PBEsol ΔSCF on r2SCAN+rVV10 geometries predicts that an O atom (bonded to C, and to Al of the surface) of intact adsorbed COS on pristine RuAl (110) facet (θ = 1.00 nm⁻²) (remark: not checked against measurements; at best metastable, as a reacted form is lower) has a core-level O 1s binding-energy shift (relative to O bonded to C in gaseous COS, after adding the adsorbate-free surface's work function) of -5.09 eV.
PBEsol ΔSCF on r2SCAN geometries predicts that a defect pair of an Al-for-Ga substitution and a Sn-for-Ga substitution (Al_Ga–Sn_Ga) in IGZO (P2/m, monoclinic) (Ga and Zn ordered in rows, charge +1, atom: O with 1 Al at 1.83 Å, 1 Sn at 1.99 Å and 1 Zn at 2.03 Å, 1.8 Å from the defect) (remark: such values missed their lab check) has a core-level O 1s binding-energy shift (relative to the same site in the perfect crystal) of 0.65 eV and a core-level O 1s binding-energy shift (relative to the mean over O's sites in the perfect crystal) of 0.92 eV.
HSE06 ΔSCF on r2SCAN geometries gives an O atom (neighbours Zn at 1.88 Å (which has 4 O), Zn at 1.90 Å (4 O), Zn at 1.95 Å (4 O); 2.34 Å from the defect) at interstitial H (charge -1; as H on metal; nearest metals Ga at 1.6 Å, Zn at 2.0 Å, In at 2.7 Å, Zn at 3.0 Å and Zn at 3.3 Å) in amorphous In-Ga-Zn oxide (In:Ga:Zn = 4:2:3) (remark: not checked against measurements; a learned potential made the glass; usually not the lowest form at this charge; without the cell's charged background, about 0.2 eV higher per unit of positive charge) a core-level O 1s binding-energy shift (relative to its element's mean in the defect-free film) of -0.21 eV.
HSE06 ΔSCF on r2SCAN geometries predicts that an O atom (of a hydroxyl; neighbours Zn at 1.96 Å (which has 4 O), Zn at 2.06 Å (4 O), In at 2.27 Å (6 O); H at 1.007 Å; 1.01 Å from the defect) at interstitial H (charge -1; as a hydroxyl; nearest metals In at 2.3 Å, Zn at 2.4 Å, Zn at 2.6 Å, In at 2.7 Å and Zn at 2.7 Å) in amorphous ternary oxide containing indium and zinc in a mole ratio of 1 to 3 (remark: a learned potential made the glass; it may ionize in a larger cell; metals trap two of the electrons, and in HSE06 such forms are almost never as stable as charge +1; without the cell's charged background, about 0.2 eV higher per unit of positive charge) has a core-level O 1s binding-energy shift (relative to its element's mean in the defect-free film) of 1.79 eV.
r2SCAN ΔSCF on r2SCAN+rVV10 geometries predicts that an O atom (in C3H11HfO6Ti; bonded to C, Ti and Hf) of the adsorbed product of the step Hf-O-H* + Ti(OMe)4 → Hf-O-Ti(OMe)3* + MeOH (earlier: HfCl4 binds at O-H and loses Cl as HCl, then H2O replaces the grafted group's Cl with OH, releasing HCl (three times)) on α-cristobalite SiO2(101) with 4.9 single silanols per nm² (coverage 0.61 per nm²) (remark: not checked against measurements; the product may have lower forms) has a core-level O 1s binding-energy shift (relative to O bonded to C and Ti in gaseous Ti(OMe)4) of 1.18 eV, an initial-state part of the O 1s shift (relative to O bonded to C and Ti in gaseous Ti(OMe)4) of 1.72 eV and a final-state (screening) part of the O 1s shift (relative to O bonded to C and Ti in gaseous Ti(OMe)4) of -0.54 eV.
RPBE ΔSCF on r2SCAN+rVV10 geometries gives an O atom (in MoO2; bonded to Mo, and to Ti of the surface; one of 2 alike) of the adsorbed product of the step MoO2Cl* → MoO2* + Cl* (earlier: MoO2Cl2 dissociates at its bond to Cl) on bare TiN(100) (coverage 0.86 per nm²) (remark: not checked against measurements; the product may have lower forms) a core-level O 1s binding-energy shift (relative to O bonded to Mo in gaseous MoO2Cl2, after adding the adsorbate-free surface's work function) of -5.92 eV.
r2SCAN ΔSCF on HSE06 geometries predicts that an O atom (bonded to 2 Zr at 2.03 to 2.09 Å and 1 Hf at 2.12 Å; 4.1 Å into the amorphous Hf0.5Zr0.5O2 from the SiO2/Hf0.5Zr0.5O2 interface nearest the channel's upper face) in a stack of Hf0.5Zr0.5O2 on Si(001) with an interfacial SiO2 layer (remark: atoms' shifts narrowly missed their lab check; one small model of the interface; a final state kept from drawing electrons into an empty level; includes this model's interface dipole) has a core-level O 1s binding-energy shift (relative to the mean line inside the amorphous SiO2 on the channel's upper face) of -1.18 eV.
r2SCAN ΔSCF gives an O atom (neighbours Ga at 1.83 Å (which has 5 O), Ga at 1.93 Å (5 O), In at 2.15 Å (5 O); 1.93 Å from the defect) at an O vacancy holding one H (charge -1; as H on metal; the missing O was bonded to 1 In and 2 Ga; nearest metals Ga at 1.6 Å, Ga at 2.2 Å, In at 2.5 Å, Ga at 2.7 Å and Ga at 3.5 Å) in a-InGaZnO (In:Ga:Zn = 2:3:1) (remark: not checked against measurements; a learned potential made the glass; it may ionize in a larger cell; metals trap two of the electrons, and in HSE06 such forms are almost never as stable as charge +1; without the cell's charged background, about 0.2 eV higher per unit of positive charge) a core-level O 1s binding-energy shift (relative to its element's mean in the defect-free film) of -0.68 eV.
r2SCAN ΔSCF predicts that an O atom (neighbours Zn at 1.94 Å (which has 4 O), Zn at 1.99 Å (4 O), Zn at 2.00 Å (4 O), Zn at 2.00 Å (4 O)) in amorphous ternary oxide containing gallium and zinc in a mole ratio of 1 to 2 (quenched sample no. 2, free of defects) (remark: not checked against measurements; a learned potential made the glass) has a core-level O 1s binding-energy shift (relative to its element's mean in the defect-free film) of -0.01 eV.
r2SCAN ΔSCF predicts that an O atom (neighbours In at 2.11 Å (which has 5 O), In at 2.24 Å (6 O), In at 2.25 Å (5 O), In at 2.26 Å (5 O); 3.46 Å from the defect) at interstitial H (charge -1; as H on metal; nearest metals In at 1.9 Å, In at 2.0 Å, In at 2.2 Å, Zn at 2.9 Å and In at 3.5 Å) in a-InGaZnO (In:Ga:Zn = 5:1:6) (remark: not checked against measurements; a learned potential made the glass; usually not the lowest form at this charge; includes a lasting rearrangement of the glass; without the cell's charged background, about 0.2 eV higher per unit of positive charge) has a core-level O 1s binding-energy shift (relative to its element's mean in the defect-free film) of 0.12 eV.
HSE06 ΔSCF on r2SCAN+rVV10 geometries predicts that an O atom (in ClMoO2; bonded to Mo; accepting an H bond from O; one of 2 alike) of the adsorbed product of the step O-H* + MoO2Cl2 → O-MoO2Cl* + HCl on GaN(0001), with OH on three in four of the top Ga atoms and H2O on the rest (coverage 0.95 per nm²) (remark: not checked against measurements; the slab has an unscreened polarization field; the surface is metastable, as it has a lower form; the product may have lower forms) has a core-level O 1s binding-energy shift (relative to O bonded to Mo in gaseous MoO2Cl2) of -3.43 eV.
LAK ΔSCF on r2SCAN geometries predicts that an O atom (neighbours In at 2.09 Å (which has 6 O), In at 2.15 Å (5 O), In at 2.17 Å (5 O), In at 2.22 Å (6 O)) in amorphous In2O3 (defect-free, quenched sample 4) (remark: not checked against measurements; a learned potential made the glass) has a core-level O 1s binding-energy shift (relative to its element's mean in the defect-free film) of 0.06 eV.
HSE06 ΔSCF on r2SCAN geometries predicts that a random atom in amorphous In-Ga-Zn oxide (In:Ga:Zn = 3:1:2) (defect-free) (remark: not checked against measurements; a learned potential made the glass) has a core-level O 1s binding-energy shift (relative to its element's mean in the defect-free film, mean over 56 sites) of -0.06 eV, a core-level O 1s binding-energy shift (relative to its element's mean in the defect-free film, lowest of 56 sites) of -0.82 eV, a core-level O 1s binding-energy shift (relative to its element's mean in the defect-free film, highest of 56 sites) of 0.90 eV, a scatter (1σ) of the core-level O 1s binding-energy shift (over 56 sites) of 0.38 eV, a core-level O 1s binding-energy shift (relative to its element's mean in the defect-free film, mean over the 3 sites where it's bonded to 2 In and 1 Ga) of -0.07 eV and a core-level O 1s binding-energy shift (relative to its element's mean in the defect-free film, mean over the 4 sites where it's bonded to 2 In, 1 Ga and 1 Zn) of 0.05 eV.
PBEsol ΔSCF on HSE06 geometries gives an O atom (bonded to 1 Al at 1.74 Å and 2 In at 2.09 to 2.14 Å; 2.3 Å into the amorphous InGaZn4O7 from the interface) in a stack of a-Al2O3 on a-InGaZn4O7 (remark: atoms' shifts narrowly missed their lab check; one small model of the interface) a core-level O 1s binding-energy shift (relative to the mean line inside the amorphous InGaZn4O7) of -0.01 eV, an initial-state part of the O 1s shift (relative to the mean line inside the amorphous InGaZn4O7) of -0.54 eV and a final-state (screening) part of the O 1s shift (relative to the mean line inside the amorphous InGaZn4O7) of 0.53 eV.
PBEsol ΔSCF on r2SCAN geometries predicts that a Mg-for-Hf substitution (Mg_Hf) in monoclinic hafnium oxide (charge -2, atom: O with 2 Hf at 1.99 to 2.07 Å and 1 Mg at 2.07 Å, 2.1 Å from the defect) (remark: such values missed their lab check) has a core-level O 1s binding-energy shift (relative to the same site in the perfect crystal) of -0.94 eV and a core-level O 1s binding-energy shift (relative to the mean over O's sites in the perfect crystal) of -1.18 eV.
r2SCAN ΔSCF on HSE06 geometries predicts that an O atom (bonded to 3 Al at 1.75 to 2.14 Å; 3.6 Å from the defect's centre; 1.2 Å into the amorphous Al2O3 from the interface) at interstitial H (charge -1; 0.5 Å into the amorphous Al2O3 from the interface) in a stack of a-Al2O3 on a-SiO2 (remark: atoms' shifts narrowly missed their lab check; one small model of the interface; includes a wider rearrangement of the stack) has a core-level O 1s binding-energy shift (relative to the same atom without the defect) of 0.40 eV.
HSE06 ΔSCF on r2SCAN geometries gives an O atom (neighbours In at 2.10 Å (which has 6 O), In at 2.11 Å (5 O), Zn at 2.14 Å (4 O), In at 2.18 Å (4 O); 2.7 Å from the defect) at an O vacancy (charge 0; the missing O was bonded to 3 In and 1 Zn; nearest metals Zn at 1.9 Å, In at 2.0 Å, In at 2.1 Å, In at 2.3 Å and In at 3.7 Å) in a-InGaZnO (In:Ga:Zn = 4:1:1) (remark: not checked against measurements; a learned potential made the glass; it may ionize in a larger cell) a core-level O 1s binding-energy shift (relative to its element's mean in the defect-free film) of 0.13 eV.
r2SCAN ΔSCF on HSE06 geometries predicts that an O atom (bonded to 3 Hf at 2.08 to 2.17 Å; 0.8 Å into the amorphous HfO2 from the interface) in a stack of amorphous HfO2 on amorphous In3GaZn2O8 (remark: atoms' shifts narrowly missed their lab check; one small model of the interface; includes this model's interface dipole) has a core-level O 1s binding-energy shift (relative to the mean line inside the amorphous In3GaZn2O8) of -0.04 eV.
RPBE ΔSCF on r2SCAN+rVV10 geometries predicts that an O atom (bonded to C; one of 6 alike) of intact adsorbed dicobalt hexacarbonyl tert-butylacetylene on 0.25 ML O(fcc)/Ir(111)-(2×2) (θ = 0.98 nm⁻²) (remark: not checked against measurements; at best metastable, as a reacted form is lower; a charge-transfer final state, so the main line may lie higher) has a core-level O 1s binding-energy shift (relative to O bonded to C in gaseous CCTBA, after adding the adsorbate-free surface's work function) of -0.66 eV.
HSE06 ΔSCF on r2SCAN geometries predicts that an O atom (neighbours Ga at 1.85 Å (which has 5 O), Ga at 1.87 Å (4 O), Ga at 1.92 Å (5 O)) in non-crystalline Ga2O3 (quenched sample no. 3, free of defects) (remark: not checked against measurements; a learned potential made the glass) has a core-level O 1s binding-energy shift (relative to its element's mean in the defect-free film) of -0.21 eV.
r2SCAN ΔSCF on r2SCAN+rVV10 geometries predicts that an O atom (in ClMoO2; bonded to Mo) of reacted MoO2Cl2 (split into ClMoO2 (on O and Y) and Cl (on Y)) on bare bixbyite Y2O3(111) (coverage 0.52 per nm²) (remark: not checked against measurements; other products may be lower) has a core-level O 1s binding-energy shift (relative to O bonded to Mo in gaseous MoO2Cl2) of -2.88 eV, an initial-state part of the O 1s shift (relative to O bonded to Mo in gaseous MoO2Cl2) of -1.49 eV and a final-state (screening) part of the O 1s shift (relative to O bonded to Mo in gaseous MoO2Cl2) of -1.39 eV.
HSE06 ΔSCF on r2SCAN geometries gives the O atom (of those within 4 Å) whose 1s level changes most at an O vacancy holding one H (charge +1) in amorphous ternary oxide containing indium and zinc in a mole ratio of 1 to 1 (remark: not checked against measurements; a learned potential made the glass; without the cell's charged background, about 0.2 eV higher per unit of positive charge; some sites include a lasting rearrangement of the glass) a core-level O 1s binding-energy shift (relative to its element's mean in the defect-free film, mean over 12 sites) of 0.05 eV, a core-level O 1s binding-energy shift (relative to its element's mean in the defect-free film, lowest of 12 sites) of -0.46 eV, a core-level O 1s binding-energy shift (relative to its element's mean in the defect-free film, highest of 12 sites) of 0.35 eV, a core-level O 1s binding-energy shift (relative to its element's mean in the defect-free film, mean over the 4 sites where it's bonded to 2 In and 2 Zn) of 0.08 eV and a core-level O 1s binding-energy shift (relative to its element's mean in the defect-free film, mean over the 4 sites where it's bonded to 3 In and 1 Zn) of 0.22 eV.
RPBE ΔSCF on r2SCAN+rVV10 geometries predicts that an O atom (in CHO2; bonded to C, and to Rh of the surface) of reacted HCOOH (split into CHO2 (on Rh) and H (on Rh)) on clean Rh(111) (θ = 1.01 nm⁻²) (remark: not checked against measurements; other products may be lower) has a core-level O 1s binding-energy shift (relative to O bonded to C in gaseous HCOOH, after adding the adsorbate-free surface's work function) of -2.87 eV.
r2SCAN ΔSCF predicts that an O atom (neighbours Zn at 1.99 Å (which has 4 O), Zn at 2.07 Å (5 O), In at 2.13 Å (4 O), In at 2.16 Å (4 O); 2.43 Å from the defect) at an O vacancy (charge 0; the missing O was bonded to 4 In; nearest metals In at 2.0 Å, In at 2.0 Å, In at 2.5 Å, In at 3.0 Å and Zn at 3.4 Å) in a-InGaZnO (In:Ga:Zn = 10:1:1) (remark: not checked against measurements; a learned potential made the glass; it may ionize in a larger cell) has a core-level O 1s binding-energy shift (relative to its element's mean in the defect-free film) of 0.29 eV.
r2SCAN ΔSCF gives an O atom (neighbours Ga at 1.83 Å (which has 4 O), Ga at 1.89 Å (4 O), Ga at 1.92 Å (4 O); 2.22 Å from the defect) at an O vacancy (charge +2; the missing O was bonded to 3 Ga; nearest metals Ga at 2.0 Å, Ga at 2.1 Å, Ga at 2.2 Å, Ga at 2.9 Å and Ga at 3.5 Å) in a-InGaZnO (In:Ga:Zn = 1:4:1) (remark: not checked against measurements; a learned potential made the glass; includes a lasting rearrangement of the glass; without the cell's charged background, about 0.2 eV higher per unit of positive charge) a core-level O 1s binding-energy shift (relative to its element's mean in the defect-free film) of 0.88 eV.
r2SCAN ΔSCF on HSE06 geometries predicts that an O atom (bonded to 3 Si at 1.82 to 1.83 Å; 5.0 Å from the defect's centre; 3.3 Å into the amorphous SiO2 from the interface) at an O vacancy (charge +2; 0.5 Å into the monoclinic HfO2 from the interface) in a stack of monoclinic HfO2(001)/amorphous SiO2 stack (remark: atoms' shifts narrowly missed their lab check; one small model of the interface; atoms move off their sites; includes this model's interface dipole; not converged with the cell's size) has a core-level O 1s binding-energy shift (relative to the mean line inside the monoclinic HfO2 without the defect) of 4.46 eV.
LAK ΔSCF on r2SCAN geometries predicts that an O atom (neighbours Ga at 1.89 Å (which has 5 O), Ga at 1.92 Å (4 O), In at 2.26 Å (6 O), In at 2.26 Å (5 O)) in amorphous ternary oxide containing indium and gallium in a mole ratio of 1 to 1 (quenched sample no. 4, free of defects) (remark: not checked against measurements; a learned potential made the glass) has a core-level O 1s binding-energy shift (relative to its element's mean in the defect-free film) of 0.81 eV.
RPBE ΔSCF on r2SCAN+rVV10 geometries predicts that an O atom (in ClMoO2; bonded to Mo, and to Ru of the surface) of the adsorbed product of the step MoO2Cl2 → MoO2Cl* + Cl* on Ru(0001)-(2×2) with 0.25 ML of O in hcp sites (θ = 0.99 nm⁻²) (remark: not checked against measurements; the product may have lower forms) has a core-level O 1s binding-energy shift (relative to O bonded to Mo in gaseous MoO2Cl2, after adding the adsorbate-free surface's work function) of -3.08 eV.
RPBE ΔSCF on r2SCAN+rVV10 geometries gives an O atom (bonded to H and C, and to Al of the surface) of intact adsorbed acetic acid on clean Al(111) (θ = 0.91 nm⁻²) (remark: not checked against measurements) a core-level O 1s binding-energy shift (relative to O bonded to H and C in gaseous AcOH, after adding the adsorbate-free surface's work function) of -3.01 eV.
PBEsol ΔSCF on r2SCAN+rVV10 geometries gives an O atom (in C5MoO5; bonded to C, and to W of the surface) of the adsorbed product of the step Mo(CO)6 → Mo(CO)5* + CO* on clean W(110) (θ = 0.88 nm⁻²) (remark: not checked against measurements; the product may have lower forms) a core-level O 1s binding-energy shift (relative to O bonded to C in gaseous hexacarbonylmolybdenum, after adding the adsorbate-free surface's work function) of -3.98 eV.
r2SCAN ΔSCF on HSE06 geometries gives an O atom (bonded to 3 Hf at 2.04 to 2.21 Å; 5.4 Å into the amorphous HfO2 from the interface) in a stack of a-La2O3 on a-HfO2 (remark: atoms' shifts narrowly missed their lab check; one small model of the interface; includes this model's interface dipole) a core-level O 1s binding-energy shift (relative to the mean line inside the amorphous La2O3) of 1.08 eV.
r2SCAN ΔSCF on HSE06 geometries gives an O atom (bonded to 1 Si at 1.53 Å; 0.0 Å from the defect's centre; 7.5 Å into the amorphous SiO2 from the interface) at an O dangling bond (backed by one Si) (charge -1; 7.5 Å into the amorphous SiO2 from the interface) in a stack of SiO2 on Si(001) (model 4) (remark: atoms' shifts narrowly missed their lab check; one small model of the interface) a core-level O 1s binding-energy shift (relative to the mean line inside the amorphous SiO2 without the defect) of -5.40 eV.